- Bi₂PbS₄ in R3̄m, rhombohedral, wavelength: 800, thickness: 800, diameter: 10, bias: 2.8, gap: HSE06, bands: hse06: HSE06, with r²SCAN's spin-orbit correction calculated band gap energy E_g of the photodiode material 0.75 eV
- BC₂ClF₁₂OS in P1, triclinic, (212) surface plane: r²SCAN+D4 γ_surf 0.07 J m⁻²